Computed values

Within rev-vdW-DF2, the reaction Ni(iPr-dad)* → Ni* + iPr-dad* on Ni/Si-terminated NiSi(111) (iPr-dad: 1,4-diisopropyl-1,4-diazabutadiene) (remark: the saddle has no imaginary mode on a rigid slab) is found to have a Ni-C distance in the transition state (breaking bond) of 3.42 Å, a net Bader charge on the adsorbate in the transition state of -1.89 e and a zero-point correction to the forward barrier of 0.00 eV.
The silicon–zinc complex (Si_Al–Zn_Al) in wurtzite AlN in P6_3mc, #186 (charge +1, spin 1/2, about C1 symmetry, nucleus: N with 3 Al at 1.84 to 1.89 Å and 1 Zn at 1.95 Å, 3.28 Å from the atom with the most spin) was studied in r2SCAN on HSE06 geometries (remark: in a test radical the isotropic part was over 25% off the all-electron value), where its isotropic ¹⁴N hyperfine coupling a equals 3.54 MHz and its axial ¹⁴N hyperfine coupling b (A∥ = a + 2b) equals 3.48 MHz.
The etch step *ReBr3 + *Br → ReBr4(g) (the Re is an adatom, and takes Br from the terrace) on Re(0001) with 3.8 Br/nm² on the terrace (1.05 nm² cell) was studied in RPBE//r2SCAN+rVV10 (remark: not checked against measurements; other bonds change too; the open-shell product is less sure), where its reaction energy (to the separated products) equals 3.36 eV and its desorption energy of the gaseous product equals 3.09 eV.
Be on Ga's site next to Ge on Ga's site in beta-Ga2O3 in C2/m (in its lowest form at each charge) was studied in r2SCAN (remark: the supercell may bias an open shell's anisotropy; not checked against measurements), where its lowest principal value of the elastic dipole (positive if it expands the crystal) (charge +1, Fermi level at the valence band top) equals -11.2 eV, its middle principal value of the elastic dipole (positive if it expands the crystal) (charge +1, Fermi level at the valence band top) equals -10.2 eV and its highest principal value of the elastic dipole (positive if it expands the crystal) (charge +1, Fermi level at the valence band top) equals -7.1 eV.
A surface Hf atom (bonded to 6 O, and to O of the adsorbate; 1.1 Å below the adsorbate-free surface's top heavy atom) beside intact adsorbed SiMe3(OMe) on clean m-HfO2(-111) (coverage 0.76 per nm²) was studied in r2SCAN on r2SCAN+rVV10 geometries, where its Bader charge of Hf (ground state) equals 2.67 e and its Bader charge of Hf (with the core hole, counting its charge) equals 2.80 e.
Within HISS, Mg on Si's site next to a vacancy of Si in 4H-SiC in P63mc (on the quasi-cubic site of Si and the quasi-cubic site of Si, net spin 1 μB at charge +1 and 0 μB at charge 0) (remark: the spin is unsure; may be a broken-symmetry spin state; the same atoms are lower as another defect; such values missed their lab check) is found to have a vertical emission energy if radiative (electron capture at charge +1) of 2.59 eV, a vertical photoionization energy (electron release from charge 0) of 3.57 eV, a vertical emission energy if radiative (hole capture at charge 0) of 0.11 eV and a vertical photoionization energy (hole release from charge +1) of 1.09 eV.
Within PBEsol on rescaled r2SCAN geometries, cleavage through a sheet of Zn on Rh sites in the (111) plane of Rh in Fm-3m (4.0 Zn per nm² or 1 per 4 primitive cells of the plane, neutral cell, cut between atomic planes 2.19 Å apart) (remark: not checked against measurements; may be of another magnetic state) is found to have a relaxed work of separation (both faces together) of 4.62 J/m².
Within PBE0-D3(BJ)/SMD//B3LYP-D4, the water-phase oxidation of Ge-H in the SiGe model cluster Ge(SiH3)3-H by H2O2 with NH3 (3 further explicit waters, etchant at 1 mol/L, its parts already together, one-step oxidation) (remark: this method missed its lab check) is found to have a Gibbs energy of the reactant complex relative to the separated reactants (25 °C) of 28.9 kJ/mol, a Gibbs energy of the transition state relative to the separated reactants (Ge-O forms, H-O forms, Ge-H breaks, O-O breaks and H transfer, 25 °C) of 122.9 kJ/mol and a Gibbs energy of the product complex relative to the separated reactants (25 °C) of -320.3 kJ/mol.
interstitial O at the coincidence interface of Si-terminated NiSi2(111) with O-terminated α-quartz SiO2(0001) (one solute atom per 0.88 nm², matched at 7:4 surface cells, rotated by 19.1°, SiO2 strained by 2.4% and 2.4%) was studied in RPBE (remark: the same calculation in r2SCAN missed its lab check; an idealized interface, with no sites tried inside the SiO2; the partner has distorted; may depend strongly on the coverage; the conductor would break within itself first; the bare oxygen-rich face may have a lower form), where its Rice-Wang change in the work of separation per solute atom (negative if embrittling) (solute on the NiSi2 fracture surface) equals 0.75 eV.
the reaction Si3H8* → SiH3SiH2* + SiH3* on Si-terminated IrSi(011) (axes b < a < c) precovered with 4.4 PF3 per nm² (1.57 nm² cell) was studied in RPBE//rev-vdW-DF2 (remark: the surface itself rearranges; a bond is so stretched that an adsorbate may be little more than its pieces; an adsorbed state may be short-lived; further bonds break past the saddle), where its reverse activation barrier from the separately adsorbed products equals 1.82 eV.
the gas-phase dissociative ionization e⁻ + Ti(C5Me5)H3 → TiH3 + C5Me5⁺ + 2 e⁻ was studied in ωB97M-V//ωB97X-D3(BJ) (remark: not checked against measurements), where its thermochemical threshold energy at 0 K equals 10.63 eV.
An O atom (bonded to 1 In and 2 Ga; 3.73 Å from the defect) at an O vacancy with one H 2.2 Å away (charge -1; as H on metal; the missing O was bonded to 3 Ga; the metals nearest to the vacant site are Ga at 1.5 Å, Ga at 1.6 Å, Ga at 2.2 Å, In at 3.2 Å and Ga at 3.4 Å) in amorphous In-Ga oxide (In:Ga = 1:5) was studied in HSE06 on r2SCAN geometries (remark: such values missed their lab check; a learned potential made the glass; metals trap two of the electrons, and in HSE06 such forms are almost never as stable as charge +1), where its quadrupole coupling C_Q of ¹⁷O equals 6.92 MHz.
Al on Y's site in cubic Y2O3 in Ia-3 (on the Y site with 6 O neighbours at a mean 2.28 Å, net spin 2 μB at charge +2 and 1 μB at charge +1) was studied in HSE06 (remark: the host also self-traps holes; such energies were too low in their lab check), where its vertical photoionization energy (hole release from charge +2) equals 1.80 eV.
Within HSE06-D3(BJ) on r2SCAN+rVV10 geometries, one chlorine atom on free-standing monolayer hexagonal BN with a six-atom pore (one missing hexagon) (where it lands) is found to have a net spin moment of 1 μB and a calculated gap between the filled and empty levels at Γ (in a periodic sheet of 66 atoms) of 2.03 eV.
Within r2SCAN-D4/SMD//B3LYP-D4, the aqueous-phase Si–N bond cleavage of Si(OSiH3)(NH2)2–NHSiH3 (silicon oxynitride cluster) by HF alongside HCl (3 further explicit waters, etchant at 1 mol/L, its parts already together, associative path) (remark: this method missed its lab check; probably overstates the barrier, as another protonated group would leave first; ωB97M-V's Si-N barriers are far below those from measured etch rates) is found to have a Gibbs energy barrier at 25 °C (largest rise from the reactants or any minimum reached first) of 30.4 kJ/mol and a log10 of the Eyring rate per bond in s⁻¹ (25 °C, 1 mol/L of preassociated etchant) of 7.5.
La on Ba's site in rhombohedral BaTiO3 in R3m was studied in HSE06 (remark: not converged with the cell's size; less sure for a partly filled d or f shell; the host's gap is unsure; this method missed its lab check), where its transition level above valence band (+1/0) equals 3.67 eV and its transition level below conduction band (+1/0) equals 0.49 eV.